CaTlTeI in R3m, No. 160 by hybrid DFT (HSE06) => computed largest energy gap near the Fermi level 2.640 eV, computed HOMO-LUMO gap 2.640 eV